Computed values

At the AM05 level, tin on the gallium site (SnGa) (site 1 of 5) in AlGa5P3As3 (P3m1) (sublattice concentration 1/15) (remark: doubtful: it includes the strain energy of another functional's geometry) shows a substitution energy E_sub of 1.52 eV.
At the DFT-r2SCAN level, Si substituting for P (site 3 of 4) in Al8P5As3 (Cm) (1 in 10) shows a lattice parameter along the a axis of 12.97 Å, a b-axis lattice constant of 7.805 Å, a c lattice constant of 6.819 Å, an average of the 4 shortest interatomic distances from the doping site of 2.441 Å and a per-atom volume change ΔV/V0 of 0.849 %.
According to DFT-PBEsol, TaMoSi (Ima2) has a volume of 15.0 Å3/atom.
At the vdW-DF-cx level, B20 nickel monosilicide shows a D(E) averaged from about 0.4 eV below to about 0.4 eV above EF of 0.353 states/eV per atom.
At the optPBE-vdW level, the (11-20) surface of Ti4N3 (titanium nitride) (R-3m) (7.4 Å thick film) shows a work function of 3.30 eV.
At the r2SCAN+SOC level, a neutral Cu vacancy (site 2 of 2) in TaRhCu2 (I-4m2) (36-atom cell, from the pure elements) (remark: doubtful: it includes the strain energy of another functional's geometry) shows a ΔEf of 1.47 eV.
According to TM, AlB2-type tantalum diboride (P6/mmm) has a D(E) averaged from about 0.4 eV below to about 0.4 eV above EF of 0.313 states/eV per atom.
At the MACE-MPA-0 (machine-learned potential) level, nitrogen on the sulfur site (NS) (site 1 of 3) in In6Se3S5 (R3m) (sublattice concentration 1/10) shows a substitution energy E_sub of 1.25 eV.
At the DFT-HSE06 level, Lu substituting for Y in YRhAu2 (P4/mmm) (1 in 8) shows a substitution energy E_sub of -0.09 eV.
At the DFT-r2SCAN level, the (110) surface of Ti-Rh-Zn compound Ti3RhZn2 (P4mm) (4.4 Å thick film) shows a mean nearest-neighbour distance of 2.537 Å, a film thickness t from the outermost nuclear positions of 2.890 Å and a shortest interatomic distance d_min of 2.399 Å.
At the DFT-r2SCAN level, Zn substituting for Ga in AuCu2GaTe4 (I-42m) (1 in 4) shows a lattice parameter along the a axis of 6.044 Å, a c lattice constant of 11.92 Å, an average of the 4 shortest interatomic distances from the doping site of 2.629 Å and a per-atom volume change ΔV/V0 of -0.291 %.
At the DFT-r2SCAN level, the (11-20) surface of Ta-Mo compound Ta7Mo (R-3m) (6.9 Å thick film) shows a specific surface energy of 2.65 J m-2.
At the DFT-PBEsol level, the La-Ir-Ni-Sn compound La3IrNi2Sn3 (P-62m) shows a formation energy of -0.71 eV/atom.
According to DFT-r2SCAN, zinc on the germanium site (ZnGe) (6-fold site) in Ta10Ge7 (tantalum germanide) (P-31m) (sublattice concentration 1/14) has a D(E) averaged from about 0.4 eV below to about 0.4 eV above EF of 0.432 states/eV per atom.
At the HISS level, a neutral Pt vacancy (next to 2 S and 4 Se) in a sheet of Pt2SSe3 (24-atom cell) shows a VBM depth below vacuum of 6.16 eV.
At the DFT (LDA) level, the (100) surface of Co-Pt-Cu compound CoPtCu (I4mm) (5.3 Å thick film) (remark: doubtful: it includes the strain energy of another functional's geometry) shows a specific surface energy of 2.35 J m-2.
At the mTASK level, yttrium on the hafnium site (YHf) in hafnium trisulfide (P2_1/m) (sublattice concentration 1/8) shows a total magnetization of the cell of 1 μB and a maximum local spin moment of 0.082 μB.
According to r2SCAN+SOC, the (110) surface of Y4ZnAl3 (P4/mmm) (5.0 Å film) has a work function of 3.07 eV.
According to DFT-r2SCAN, La7Pt28Al20Sn (R-3) has a D(E) averaged from about 0.4 eV below to about 0.4 eV above EF of 0.272 states/eV per atom.
According to PBEsol+DMFT, PdHF6 (C2/m) has a largest long-lived d-shell local moment in the paramagnetic state of 0.586 μB and a largest equal-time local magnetic moment of any d shell of 1.326 μB.
At the AM05 level, Sn substituting for Sb (site 1 of 2) in FrRbSb3 (Fmmm) (1 in 18) (remark: doubtful: it includes the strain energy of another functional's geometry) shows a substitution energy E_sub of 0.40 eV.
According to DFT-PBEsol, the neutral copper vacancy (VCu) in Pt-Pd-Cu compound Pt2Pd9Cu (P4/mmm) (calculated in a cell of 48 atoms) has a D(E) averaged from about 0.4 eV below to about 0.4 eV above EF of 1.526 states/eV per atom.
At the DFT-PBEsol level, Lu substituting for Sn in Ni3Sn (P63/mmc) (1 in 6) shows a substitution energy E_sub of -0.28 eV.
At the DFT (LDA) level, the (110) surface of Ru-Pd-Ga compound RuPdGa2 (P4/mmm) (6.5 Å thick film) shows a calculated VBM–CBM gap of 0.00 eV.